* InGaZnO4 (R3m) with [Sn_Zn] = 4.9×10²⁰ cm⁻³ (4% of all Zn sites), host crystal with unmixed Ga and Zn layers at its undoped r2SCAN lattice constants, regularly spaced neutral dopants, without spin-orbit effects: TASK on r2SCAN geometries (remark: the same calculation in HSE06 missed its lab check) calculated change in Eg with doping (host-like valence edge to host-like conduction edge) -0.125 eV
* GaAlAs2:Be (P-4m2, [Be] = 3.4×10²⁰ cm⁻³, 3.12% of Ga sites), chemically ordered alloy, periodic neutral impurities, r2SCAN lattice of the undoped host, spin-orbit coupling neglected: r2SCAN (remark: the same calculation in HSE06 missed its lab check) calculated change in Eg with doping (host-like valence edge to host-like conduction edge) 0.006 eV
* substitutionally doped 2H-WSe2 (P63/mmc, Te on Se, site fraction 6.25%, N_Te = 2.0×10²¹ cm⁻³), layered bulk, neutral dopants in a periodic supercell, undoped r2SCAN+rVV10 lattice parameters, without SOC: TASK on r2SCAN+rVV10 geometries (remark: the same calculation in HSE06 missed its lab check) calculated change in Eg with doping (host-like valence edge to host-like conduction edge) -0.060 eV
* GaP:Si (F-43m, N_Si = 7.7×10²⁰ cm⁻³, 3.12% of Ga sites), neutral dopants on a regular lattice, r2SCAN cell of the dopant-free crystal, SOC off: HSE06 on r2SCAN geometries (remark: this method missed its lab check) calculated change in Eg with doping (host-like valence edge to host-like conduction edge) -0.063 eV
* Y-substituted InGaZnO4 (R3m, 11.1% of the Ga sublattice, 1.4×10²¹ cm⁻³), host crystal with unmixed Ga and Zn layers at its undoped r2SCAN lattice constants, regularly spaced neutral dopants, without spin-orbit effects: TASK on r2SCAN geometries (remark: the same calculation in HSE06 missed its lab check) calculated change in Eg with doping (host-like valence edge to host-like conduction edge) 0.120 eV
* Hf-doped Zn2SnO4 (P4122) with 3.12% of the Zn sites substituted (7.7×10²⁰ cm⁻³), r2SCAN cell dimensions of the dopant-free crystal, periodic neutral dopants on 6-coordinate sites with O ligands, spin-orbit effects excluded: r2SCAN (remark: the same calculation in HSE06 missed its lab check) calculated change in Eg with doping (host-like valence edge to host-like conduction edge) -0.042 eV
* In2O3 (Ia-3) with Mn on 3.12% of the In sites (9.5×10²⁰ cm⁻³), periodic array of neutral dopants, site beside 6 O, at the undoped r2SCAN lattice, site symmetry 2, no spin-orbit coupling: r2SCAN (remark: not checked against measurements; another form is close in energy, and other methods may prefer it; other states lie between the host-like edges) calculated change in Eg with doping (host-like valence edge to host-like conduction edge) 0.064 eV